Computed values

Task: estimate the scalar-relativistic Hartree-Fock result for an isolated pair of neutral Tc and La atoms (lowest electronic state found, relative to the separate atoms) (remark: not checked against measurements).
Answer: interaction potential at an internuclear distance of 0.8 Å 662.7 eV, interaction potential at an internuclear distance of 0.9 Å 422.1 eV, interaction potential at an internuclear distance of 1 Å 269.1 eV, interaction potential at an internuclear distance of 1.1 Å 169.7 eV, interaction potential at an internuclear distance of 1.2 Å 106.5 eV and interaction potential at an internuclear distance of 1.3 Å 66.86 eV